compound & system & theory & remark & C_Q(¹⁷O) [MHz] \\
\hline
amorphous InGaZnO₄ with a low mass density of 5.53 g cm⁻³ & O atom (bonded to 1 In, 1 Ga and 1 Zn; 3.83 Å from the defect) at interstitial H (charge -1; as a hydroxyl; nearest metals Ga at 2.3 Å, Ga at 2.4 Å, Ga at 3.0 Å, Ga at 3.0 Å and Ga at 3.1 Å) & LAK on r²SCAN geometries & such values missed their lab check; a learned potential made the glass; metals trap two of the electrons, and in HSE06 such forms are almost never as stable as charge +1; includes a lasting rearrangement of the glass & -4.58 \\